With B3LYP-D4/C-PCM, we obtain for the fourth transition state in the aqueous cleavage of the Si-N bond of Si(NH2)2(OH)-N(SiH3)2 (a cluster model of silicon nitride) by HF (3 further explicit waters, etchant at 1 mol/L, associative path; at this point: H transfer) a length of the Si–N bond to the leaving group of 1.950 Å and an absolute value of the imaginary frequency of 353 cm-1.
With ωB97X-D3(BJ), we obtain for gaseous Si(NEt2)(OMe)2⁺ (singlet, cation of: (diethylamido)dimethoxosilicon) a r(Si-N) of 1.636 Å, a distance from the silicon centre to a ligand oxygen atom of 1.570 Å, a smallest angle between Si–N and Si–O bonds at the same Si atom of 118 degrees, a widest N–Si–O angle of 125 degrees and a θ_O-Si-O of 117 degrees.
With B3LYP-D4/C-PCM, we obtain for the Si(NH2)3-NHSi(CH3)3 cluster model of SiCN in the second intermediate state of silicon–nitrogen bond scission by OH⁻ in water (3 further explicit waters, etchant at 1 mol/L, associative path; at this point: adduct) a length of the Si–N bond to the leaving group of 2.140 Å, a length of the new Si-O bond of 1.756 Å and an angle between the newly formed bond and the leaving-group bond of 179 degrees.
With B3LYP-D4/C-PCM, we obtain for the third intermediate in the aqueous cleavage of the Si-N bond of Si(NH2)2(OH)-NHSiH3 (a cluster model of silicon nitride) by water (helped by H2PO4⁻) (3 further explicit waters, etchant at 1 mol/L, associative path; at this point: adduct) a length of the Si–N bond to the leaving group of 1.773 Å.